First-principles data

CrCo5Al4 (P4/mmm) was studied in DFT (r2SCAN), where its K_0 equals 197 GPa.